First-principles data

We ran PBEsol on AlB2-type NbB2 (P6/mmm) and found that its electrons' mean free path at 300 K is 7.689 nm.